First-principles data

Calculations on O vacancy in Li4Ca(BO3)2 [Pnnm] (site 4g at 0.07 0.65 0) with DD-RSH-CAM (remark: further charges may be stable) yield an ε(2+/+) − Ev of 5.00 eV, an Ec − ε(2+/+) of 4.27 eV, an ε(+/0) − Ev of 5.27 eV and an Ec − ε(+/0) of 4.01 eV.
With r²SCAN, we obtain for Be on Si's site next to vanadium (V, which isn't a vacancy) on Si's site in 4H-SiC [P63mc] an energy of the lowest-lying structure found with net charge -1 and pair distance 4.36 Å, referenced to the closest pair of 0.53 eV.